gaseous Ga(NH2)3, name: triamidogallium
functional: binary-encounter-Bethe (BEB) theory on Hartree-Fock orbitals with an ωB97M-V threshold
remark: not checked against measurements
electron-impact TICS at 70 eV: 10.3 Å²
electron-impact TICS at 100 eV: 10.3 Å²
electron-impact TICS at 200 eV: 8.52 Å²
electron-impact TICS at 500 eV: 5.31 Å²
electron-impact TICS at 1000 eV: 3.34 Å²

gaseous Hf(OEt)4, name: tetraethoxohafnium
functional: binary-encounter-Bethe (BEB) theory on Hartree-Fock orbitals with an ωB97M-V threshold
remark: not checked against measurements; Hartree-Fock's electronic state may differ from DFT's
electron-impact TICS at 70 eV: 30.8 Å²
electron-impact TICS at 100 eV: 30.7 Å²
electron-impact TICS at 200 eV: 25.2 Å²
electron-impact TICS at 500 eV: 15.1 Å²
electron-impact TICS at 1000 eV: 9.27 Å²